Co1 Hf3 Pd2 Zn3 (space group P6̄2m) was studied in r2SCAN, where its worst-axis ρ0λ equals 51.0 ×10⁻¹⁶ Ω m².